chalcopyrite magnesium germanium phosphide | PBE | volume per atom 23 Å3/atom